{"compound": "the reaction Ru(CH2CHCHCH2)(PhEt)* + O* → Ru(CH2CHCHCH)(PhEt)* + OH* on Ru(10-15) precovered with 5.9 O per nm²", "system": "1.69 nm² cell, PhEt: ethylbenzene", "method": "rev-vdW-DF2", "remark": "this method missed its lab check on clean surfaces' barriers; the layer rearranges into a higher form than its reference, and a lower one may exist; the search may have missed a lower arrangement of the layer; the clean surface's cell may differ in width", "transition-state destabilization relative to the clean surface, both energies referenced to the gas (positive = less stable) [eV]": 1.39}